DFT results

compound & theory & remark & Allen-Feldman thermal conductivity (100 K) [W/(m K)] & Allen-Feldman thermal conductivity (150 K) [W/(m K)] & Allen-Feldman thermal conductivity (200 K) [W/(m K)] & Allen-Feldman thermal conductivity (250 K) [W/(m K)] & Allen-Feldman thermal conductivity (400 K) [W/(m K)] & Allen-Feldman thermal conductivity (500 K) [W/(m K)] \\
\hline
amorphous Hf–Lu–O (19.2 at.% Hf, 17 at.% Lu and 63.8 at.% O) & r2SCAN+rVV10 & a learned potential made the glass; this method failed its lab check; its conductivities tend to be low & 0.399 & 0.536 & 0.639 & 0.713 & 0.830 & 0.865 \\
amorphous In68Mg18Al14 oxide & r2SCAN+rVV10 & a learned potential made the glass; this method failed its lab check; its conductivities tend to be low & 0.417 & 0.563 & 0.667 & 0.738 & 0.847 & 0.879 \\
amorphous Sn9Te74S17 & r2SCAN+rVV10 & a learned potential made the glass; this method failed its lab check; its conductivities tend to be low & 0.128 & 0.133 & 0.134 & 0.135 & 0.136 & 0.137 \\
amorphous Ga–Sn–Hf–O (22.6 at.% Ga, 10.8 at.% Sn, 3.7 at.% Hf and 62.9 at.% O) & r2SCAN+rVV10 & a learned potential made the glass; this method failed its lab check; its conductivities tend to be low & 0.441 & 0.599 & 0.710 & 0.789 & 0.914 & 0.953 \\
amorphous Hf–Nb–O (24.7 at.% Hf, 7.4 at.% Nb and 67.9 at.% O) & r2SCAN+rVV10 & a learned potential made the glass; this method failed its lab check; its conductivities tend to be low & 0.393 & 0.545 & 0.663 & 0.752 & 0.899 & 0.946 \\
amorphous Zn–Hf–Mg–O (22.2 at.% Zn, 11.1 at.% Hf, 11.1 at.% Mg and 55.6 at.% O) & r2SCAN+rVV10 & a learned potential made the glass; this method failed its lab check; its conductivities tend to be low & 0.416 & 0.562 & 0.668 & 0.743 & 0.858 & 0.893 \\
amorphous Sn–Zn–In–O (23.5 at.% Sn, 9.7 at.% Zn, 4.1 at.% In and 62.8 at.% O) & r2SCAN+rVV10 & a learned potential made the glass; this method failed its lab check; its conductivities tend to be low & 0.453 & 0.598 & 0.697 & 0.766 & 0.874 & 0.907 \\
amorphous As40Ge20Te40 & r2SCAN+rVV10 & a learned potential made the glass; this method failed its lab check; its conductivities tend to be low & 0.125 & 0.131 & 0.134 & 0.135 & 0.136 & 0.137 \\